| crystal | symmetry | system | functional | result |
|---|---|---|---|---|
| Li2Mg5S6 | P4_2/nmc | partner: Ag(001) | r2SCAN+rVV10 | Wad on Ag(001) (r²SCAN+rVV10) 0.78 J m-2; adhesion-to-cohesion ratio for contact with silver (001) at the r²SCAN-rVV10 level 0.31; excess energy per unit area of the interface with silver (001) at the r²SCAN+rVV10 level 1.24 J m-2 |
| Ca3Hf2O7 | Cmc21 | partner: Ag(001), face: (1 0 0) | r2SCAN+rVV10 | Wad on Ag(001) (r²SCAN+rVV10) 0.82 J m-2; adhesion-to-cohesion ratio for contact with silver (001) at the r²SCAN-rVV10 level 0.32; excess energy per unit area of the interface with silver (001) at the r²SCAN+rVV10 level 1.59 J m-2 |
| Ba4PbTi3O12 | Imm2 | partner: Ag(001) | r2SCAN+rVV10 | Wad on Ag(001) (r²SCAN+rVV10) 1.54 J m-2; adhesion-to-cohesion ratio for contact with silver (001) at the r²SCAN-rVV10 level 0.60 |
| β-TeO3 | - | partner: Ag(001) | r2SCAN+rVV10 | Wad on Ag(001) (r²SCAN+rVV10) 1.79 J m-2; adhesion-to-cohesion ratio for contact with silver (001) at the r²SCAN-rVV10 level 0.70; excess energy per unit area of the interface with silver (001) at the r²SCAN+rVV10 level 1.11 J m-2 |
| GaAl3N4 | P-43m | partner: Ag(001) | r2SCAN+rVV10 | Wad on Ag(001) (r²SCAN+rVV10) 1.22 J m-2; adhesion-to-cohesion ratio for contact with silver (001) at the r²SCAN-rVV10 level 0.48 |
| Li4TeO5 | P-1 | partner: Ag(001) | r2SCAN+rVV10 | Wad on Ag(001) (r²SCAN+rVV10) 0.60 J m-2; adhesion-to-cohesion ratio for contact with silver (001) at the r²SCAN-rVV10 level 0.23; excess energy per unit area of the interface with silver (001) at the r²SCAN+rVV10 level 1.56 J m-2 |
| B6P | R-3m | partner: Ag(001) | r2SCAN+rVV10 | Wad on Ag(001) (r²SCAN+rVV10) 2.63 J m-2; adhesion-to-cohesion ratio for contact with silver (001) at the r²SCAN-rVV10 level 1.03; excess energy per unit area of the interface with silver (001) at the r²SCAN+rVV10 level 2.19 J m-2 |
| PbTi3O7 | P2_1/m | - | r2SCAN+rVV10 | Wad on Ag(001) (r²SCAN+rVV10) 0.79 J m-2; excess energy per unit area of the interface with silver (001) at the r²SCAN+rVV10 level 1.45 J m-2; adhesion-to-cohesion ratio for contact with silver (001) at the r²SCAN-rVV10 level 0.31 |